Q: What does r²SCAN+rVV10 give for non-crystalline 55Al2O3-29La2O3-16Nb2O5 (mol%) (remark: a learned potential made the glass)?
A: The harmonic heat capacity (100 K) is 0.194 J/(g K), the harmonic heat capacity (150 K) is 0.296 J/(g K), the harmonic heat capacity (200 K) is 0.378 J/(g K), the harmonic heat capacity (250 K) is 0.442 J/(g K), the harmonic heat capacity (300 K) is 0.492 J/(g K) and the harmonic heat capacity (400 K) is 0.558 J/(g K).

Task: estimate the r²SCAN+rVV10 result for non-crystalline C61H39 (density 1.629 g/cm³) (remark: a learned potential made the glass).
Answer: harmonic heat capacity (500 K) 1.67 J/(g K) and harmonic heat capacity (600 K) 1.91 J/(g K)

Task: estimate the r2SCAN meta-GGA result for a-Co68Nb18Hf14 (remark: a learned potential made the glass; some cells are partly ordered).
Answer: harmonic heat capacity (100 K) 0.190 J/(g K), harmonic heat capacity (150 K) 0.242 J/(g K), harmonic heat capacity (200 K) 0.266 J/(g K), harmonic heat capacity (250 K) 0.279 J/(g K), harmonic heat capacity (300 K) 0.286 J/(g K) and harmonic heat capacity (400 K) 0.294 J/(g K)

Q: What does r²SCAN+rVV10 give for non-crystalline 82TiO2-18BaO (mol%) (remark: a learned potential made the glass)?
A: The harmonic heat capacity (500 K) is 0.669 J/(g K) and the harmonic heat capacity (600 K) is 0.693 J/(g K).

Task: estimate the r²SCAN+rVV10 result for non-crystalline 17.6Ga2O3-35.3GeO2-23.5WO3-23.5ZnO (mol%) (remark: a learned potential made the glass).
Answer: harmonic heat capacity (100 K) 0.191 J/(g K), harmonic heat capacity (150 K) 0.274 J/(g K), harmonic heat capacity (200 K) 0.338 J/(g K), harmonic heat capacity (250 K) 0.386 J/(g K), harmonic heat capacity (300 K) 0.424 J/(g K) and harmonic heat capacity (400 K) 0.475 J/(g K)

Q: What does r²SCAN+rVV10 give for non-crystalline 80.8SnO2-15.5ZnO-3.6Ga2O3 (mol%) (remark: a learned potential made the glass)?
A: The harmonic heat capacity (100 K) is 0.165 J/(g K), the harmonic heat capacity (150 K) is 0.245 J/(g K), the harmonic heat capacity (200 K) is 0.308 J/(g K), the harmonic heat capacity (250 K) is 0.355 J/(g K), the harmonic heat capacity (300 K) is 0.390 J/(g K) and the harmonic heat capacity (400 K) is 0.434 J/(g K).

Task: estimate the r²SCAN+rVV10 result for non-crystalline Ge9Se75S16 (remark: a learned potential made the glass).
Answer: harmonic heat capacity (100 K) 0.237 J/(g K), harmonic heat capacity (150 K) 0.284 J/(g K), harmonic heat capacity (200 K) 0.308 J/(g K), harmonic heat capacity (250 K) 0.322 J/(g K), harmonic heat capacity (300 K) 0.330 J/(g K) and harmonic heat capacity (400 K) 0.339 J/(g K)

Task: estimate the r2SCAN meta-GGA result for a-Fe58B21Co16Zr5 (remark: a learned potential made the glass).
Answer: harmonic heat capacity (100 K) 0.226 J/(g K), harmonic heat capacity (150 K) 0.322 J/(g K), harmonic heat capacity (200 K) 0.379 J/(g K), harmonic heat capacity (250 K) 0.415 J/(g K), harmonic heat capacity (300 K) 0.439 J/(g K) and harmonic heat capacity (400 K) 0.466 J/(g K)

Q: What does r²SCAN+rVV10 give for non-crystalline Sn8Te85S7 (remark: a learned potential made the glass)?
A: The harmonic heat capacity (100 K) is 0.174 J/(g K), the harmonic heat capacity (150 K) is 0.190 J/(g K), the harmonic heat capacity (200 K) is 0.197 J/(g K), the harmonic heat capacity (250 K) is 0.201 J/(g K), the harmonic heat capacity (300 K) is 0.203 J/(g K) and the harmonic heat capacity (400 K) is 0.205 J/(g K).

Task: estimate the r²SCAN+rVV10 result for amorphous Si55Y36Mg9 oxide (remark: a learned potential made the glass).
Answer: harmonic heat capacity (500 K) 0.735 J/(g K) and harmonic heat capacity (600 K) 0.772 J/(g K)

Task: estimate the r²SCAN+rVV10 result for non-crystalline 54.6In2O3-30.6Al2O3-14.8SiO2 (mol%) (remark: a learned potential made the glass).
Answer: harmonic heat capacity (500 K) 0.535 J/(g K) and harmonic heat capacity (600 K) 0.556 J/(g K)

Task: estimate the r²SCAN+rVV10 result for amorphous Hf83Lu17 oxynitride with 50% N (remark: a learned potential made the glass).
Answer: harmonic heat capacity (100 K) 0.109 J/(g K), harmonic heat capacity (150 K) 0.155 J/(g K), harmonic heat capacity (200 K) 0.192 J/(g K), harmonic heat capacity (250 K) 0.220 J/(g K), harmonic heat capacity (300 K) 0.240 J/(g K) and harmonic heat capacity (400 K) 0.266 J/(g K)

Task: estimate the r²SCAN+rVV10 result for non-crystalline Ge33Te35Se32 (remark: a learned potential made the glass).
Answer: harmonic heat capacity (500 K) 0.261 J/(g K) and harmonic heat capacity (600 K) 0.263 J/(g K)

Task: estimate the r²SCAN+rVV10 result for amorphous Si39Ca37B24 oxide (remark: a learned potential made the glass).
Answer: harmonic heat capacity (100 K) 0.303 J/(g K), harmonic heat capacity (150 K) 0.458 J/(g K), harmonic heat capacity (200 K) 0.580 J/(g K), harmonic heat capacity (250 K) 0.678 J/(g K), harmonic heat capacity (300 K) 0.758 J/(g K) and harmonic heat capacity (400 K) 0.879 J/(g K)

Q: What does r²SCAN+rVV10 give for non-crystalline 40.7In2O3-22Al2O3-37.4SnO2 (mol%) (remark: a learned potential made the glass)?
A: The harmonic heat capacity (500 K) is 0.490 J/(g K) and the harmonic heat capacity (600 K) is 0.508 J/(g K).

Q: What does r²SCAN+rVV10 give for non-crystalline Si72N6H22 (density 1.981 g/cm³) (remark: a learned potential made the glass)?
A: The harmonic heat capacity (100 K) is 0.312 J/(g K), the harmonic heat capacity (150 K) is 0.489 J/(g K), the harmonic heat capacity (200 K) is 0.629 J/(g K), the harmonic heat capacity (250 K) is 0.733 J/(g K), the harmonic heat capacity (300 K) is 0.809 J/(g K) and the harmonic heat capacity (400 K) is 0.909 J/(g K).

Q: What does r²SCAN+rVV10 give for amorphous Si74C26 at 2.487 g/cm³ (remark: a learned potential made the glass)?
A: The harmonic heat capacity (500 K) is 0.906 J/(g K) and the harmonic heat capacity (600 K) is 0.944 J/(g K).

Task: estimate the r²SCAN+rVV10 result for non-crystalline 20.1Al2O3-18.8Ta2O5-34.7HfO2-26.4SiO2 (mol%) (remark: a learned potential made the glass).
Answer: harmonic heat capacity (100 K) 0.145 J/(g K), harmonic heat capacity (150 K) 0.221 J/(g K), harmonic heat capacity (200 K) 0.283 J/(g K), harmonic heat capacity (250 K) 0.333 J/(g K), harmonic heat capacity (300 K) 0.372 J/(g K) and harmonic heat capacity (400 K) 0.425 J/(g K)

Task: estimate the r²SCAN+rVV10 result for non-crystalline Si41N21H38 (density 2.170 g/cm³) (remark: a learned potential made the glass).
Answer: harmonic heat capacity (500 K) 1.18 J/(g K) and harmonic heat capacity (600 K) 1.27 J/(g K)

Task: estimate the r²SCAN+rVV10 result for non-crystalline Sb20Te43Se37 (remark: a learned potential made the glass).
Answer: harmonic heat capacity (100 K) 0.187 J/(g K), harmonic heat capacity (150 K) 0.208 J/(g K), harmonic heat capacity (200 K) 0.217 J/(g K), harmonic heat capacity (250 K) 0.221 J/(g K), harmonic heat capacity (300 K) 0.224 J/(g K) and harmonic heat capacity (400 K) 0.226 J/(g K)

Task: estimate the r²SCAN+rVV10 result for amorphous Ca40Al37Si23 oxide (remark: a learned potential made the glass).
Answer: harmonic heat capacity (100 K) 0.284 J/(g K), harmonic heat capacity (150 K) 0.443 J/(g K), harmonic heat capacity (200 K) 0.570 J/(g K), harmonic heat capacity (250 K) 0.670 J/(g K), harmonic heat capacity (300 K) 0.748 J/(g K) and harmonic heat capacity (400 K) 0.858 J/(g K)

Q: What does r²SCAN+rVV10 give for non-crystalline As22Se61Te17 (remark: a learned potential made the glass)?
A: The harmonic heat capacity (500 K) is 0.284 J/(g K) and the harmonic heat capacity (600 K) is 0.286 J/(g K).

Q: What does r2SCAN meta-GGA give for a-Fe60Co20B20 (remark: a learned potential made the glass)?
A: The harmonic heat capacity (100 K) is 0.232 J/(g K), the harmonic heat capacity (150 K) is 0.331 J/(g K), the harmonic heat capacity (200 K) is 0.391 J/(g K), the harmonic heat capacity (250 K) is 0.428 J/(g K), the harmonic heat capacity (300 K) is 0.452 J/(g K) and the harmonic heat capacity (400 K) is 0.481 J/(g K).

Task: estimate the r²SCAN+rVV10 result for non-crystalline As18Ge16P7Se59 (remark: a learned potential made the glass).
Answer: harmonic heat capacity (500 K) 0.330 J/(g K) and harmonic heat capacity (600 K) 0.332 J/(g K)

Task: estimate the r²SCAN+rVV10 result for non-crystalline 36.8In2O3·34.2Ga2O3·29.1ZnO (remark: a learned potential made the glass).
Answer: harmonic heat capacity (100 K) 0.189 J/(g K), harmonic heat capacity (150 K) 0.273 J/(g K), harmonic heat capacity (200 K) 0.338 J/(g K), harmonic heat capacity (250 K) 0.386 J/(g K), harmonic heat capacity (300 K) 0.420 J/(g K) and harmonic heat capacity (400 K) 0.464 J/(g K)

Q: What does r²SCAN+rVV10 give for non-crystalline As21In17Ag5Se57 (remark: a learned potential made the glass)?
A: The harmonic heat capacity (500 K) is 0.287 J/(g K) and the harmonic heat capacity (600 K) is 0.288 J/(g K).

Q: What does r²SCAN+rVV10 give for amorphous La40Hf33Al27 oxide (remark: a learned potential made the glass)?
A: The harmonic heat capacity (500 K) is 0.401 J/(g K) and the harmonic heat capacity (600 K) is 0.414 J/(g K).

Task: estimate the r²SCAN+rVV10 result for non-crystalline 55.6SiO2-37.4SrO-7Al2O3 (mol%) (remark: a learned potential made the glass).
Answer: harmonic heat capacity (100 K) 0.250 J/(g K), harmonic heat capacity (150 K) 0.362 J/(g K), harmonic heat capacity (200 K) 0.451 J/(g K), harmonic heat capacity (250 K) 0.523 J/(g K), harmonic heat capacity (300 K) 0.581 J/(g K) and harmonic heat capacity (400 K) 0.666 J/(g K)

Q: What does r²SCAN+rVV10 give for non-crystalline 58.3HfO2-27.4SiO2-10.9Y2O3-3.4La2O3 (mol%) (remark: a learned potential made the glass)?
A: The harmonic heat capacity (100 K) is 0.143 J/(g K), the harmonic heat capacity (150 K) is 0.213 J/(g K), the harmonic heat capacity (200 K) is 0.268 J/(g K), the harmonic heat capacity (250 K) is 0.309 J/(g K), the harmonic heat capacity (300 K) is 0.341 J/(g K) and the harmonic heat capacity (400 K) is 0.383 J/(g K).

Q: What does r²SCAN+rVV10 give for amorphous Sb23Se51S26 (remark: a learned potential made the glass)?
A: The harmonic heat capacity (500 K) is 0.318 J/(g K) and the harmonic heat capacity (600 K) is 0.321 J/(g K).

Task: estimate the r²SCAN+rVV10 result for non-crystalline 62.6SnO2-25.7HfO2-11.7Al2O3 (mol%) (remark: a learned potential made the glass).
Answer: harmonic heat capacity (100 K) 0.146 J/(g K), harmonic heat capacity (150 K) 0.223 J/(g K), harmonic heat capacity (200 K) 0.285 J/(g K), harmonic heat capacity (250 K) 0.333 J/(g K), harmonic heat capacity (300 K) 0.369 J/(g K) and harmonic heat capacity (400 K) 0.416 J/(g K)

Q: What does r²SCAN+rVV10 give for non-crystalline Ge45Se55 (remark: a learned potential made the glass)?
A: The harmonic heat capacity (100 K) is 0.228 J/(g K), the harmonic heat capacity (150 K) is 0.272 J/(g K), the harmonic heat capacity (200 K) is 0.294 J/(g K), the harmonic heat capacity (250 K) is 0.305 J/(g K), the harmonic heat capacity (300 K) is 0.311 J/(g K) and the harmonic heat capacity (400 K) is 0.318 J/(g K).